Computed values

Calculations on RhCp(CO)2 + O3 thermal ALD of Rh on an Rh(100) substrate (doses: 10 Pa for 2 s then 100 Pa for 10 s, with 5 s purges) with a mean-field microkinetic model on r2SCAN+rVV10//rev-vdW-DF2 (worse than guessing on published processes) (remark: this model missed its lab check; the precursor already loosens a ligand as it lands; the model has no sink for the precursor's carbon, so any that stays limits growth; no sign that the precursor is stable; saturation is unsure, as dense layers rebuild the surface) yield an atomic layer deposition window, upper temperature (scanned 50–400 °C) of 400 °C.

With a mean-field microkinetic model on r2SCAN+rVV10//rev-vdW-DF2 (worse than guessing on published processes), we obtain for Cu grown by thermal ALD on Cu(111) from Cu(hfac)(COD)/HCOOH (doses: 10 Pa for 2 s then 100 Pa for 10 s, with 5 s purges, cod: 1,5-cyclooctadiene, hfac: hexafluoroacetylacetonate) (remark: this model missed its lab check; the precursor already loosens a ligand as it lands; the model has no sink for the precursor's carbon, so any that stays limits growth; no sign that the precursor is stable; the window has gaps; near this end, growth that counts as self-limited may still rise with the dose) an atomic layer deposition window, upper temperature (scanned 50–400 °C) of 400 °C.